Compound; Case; Method; Remark; Result
4H-SiC; H interstitial (H_{i}), 4H polytype, charge +1, Cs symmetry, atom: the defect's H, with 1 C as neighbours; r2SCAN meta-GGA; -; "on-site force constant (stiffest axis, with all other atoms held) 26.3 eV/Å²; on-site force constant (middle axis, with all other atoms held) 2.65 eV/Å²; on-site force constant (softest axis, with all other atoms held) 1.64 eV/Å²; harmonic zero-point energy with H less that with D 72 meV"
Si; defect pair of a H interstitial and a N interstitial (H_{i}–N_{i}), charge 0, C1 symmetry, atom: the defect's H, with 1 N as neighbours; r2SCAN meta-GGA; the structure may be metastable in r2SCAN; "on-site force constant (stiffest axis, with all other atoms held) 39.7 eV/Å²; on-site force constant (middle axis, with all other atoms held) 5.52 eV/Å²; on-site force constant (softest axis, with all other atoms held) 0.29 eV/Å²; harmonic zero-point energy with H less that with D 84 meV"
monoclinic HfO2; defect pair of a N interstitial and a N interstitial (N_{i}–N_{i}), charge +4, Ci symmetry, atom: the other of the defect's two N, with 2 O, 1 N and 4 Hf as neighbours; r2SCAN meta-GGA; -; "on-site force constant (stiffest axis, with all other atoms held) 37.9 eV/Å²; on-site force constant (middle axis, with all other atoms held) 28.9 eV/Å²; on-site force constant (softest axis, with all other atoms held) 24.1 eV/Å²"